Computed values

| formula | space group | system | functional | remark | work function Φ [eV] |
|---|---|---|---|---|---|
| Mg-Rh-Cu compound Mg4RhCu | I422, tetragonal | (100) surface plane, 9.5 Å film | r²SCAN | - | 3.46 |
| SrAu2Zn2 | I4/mmm | (100) surface, 6.3 Å film | r2SCAN+D3(BJ) | - | 3.63 |
| Co-Ga compound Co3Ga2 | P4/mmm, tetragonal | (110) surface plane, 4.0 Å film | r²SCAN | doubtful | 4.57 |
| Gd-Au-Sn compound GdAuSn | P63mc, hexagonal | (10-10) surface plane, 12.1 Å film | HSE06 | - | 4.75 |